* Mn3V2PtC2 (Cm): DFT-PBEsol (remark: doubtful: the cell and its end members may not have kept one structure) energy relative to the composition-weighted average of V5PtC2 and Mn5PtC2 in their Immm forms -47.14 meV atom⁻¹
* MnV4PtC2 (Immm): DFT-PBEsol (remark: doubtful: the cell and its end members may not have kept one structure) energy relative to the composition-weighted average of V5PtC2 and Mn5PtC2 in their Immm forms -77.81 meV atom⁻¹